Computed values

Task: estimate the rev-vdW-DF2 result for SiH₃SiH₂SiH₂(ads) on CoSi(100) (Co/Si-terminated, precovered with Cp at 1.9 × 10¹⁴ cm⁻²) (1.56 nm² cell) (remark: an adsorbate has partly split).
Answer: d_min(Si–Co), adsorbate Si to surface Co 2.25 Å, minimum Si-Si bond length between adsorbate and surface 2.44 Å, d_min(H–Co), adsorbate H to surface Co 1.51 Å, maximum Si-H bond length within the adsorbate 1.89 Å and max. Si-Si bond length (adsorbate) 2.69 Å